Computed values

Calculations on WRbCsO$_{4}$ (I$\bar{4}$, no. 82) (fixed CsRbOsO$_{4}$ cell) with r²SCAN yield a calculated band gap of 4.99 eV. With MGGAC, we obtain for LiRb2NF6 (Fm-3m) a calculated minimum vertical band gap of 3.570 eV.